r²SCAN gives Rh4MgLa2P3 (space group P-4m2, No. 115) a colour CIELAB (L*) of 72, a colour CIELAB (a*) of 1, a colour CIELAB (b*) of -3 and a colour CIELAB (C*) of 3. r2SCAN+rVV10 predicts that Tl2ZnSiTe4 (space group I-42m) has a volume of 30 Å³/atom. r2SCAN+U gives Li2MnVP2O8 (space group P2_1/m, No. 11) a hole mass (along b) of 4.5 m_e. HSE06 gives SnMgSr2S5 (space group Cmc2_1, No. 36) a calculated band gap of 1.6 eV.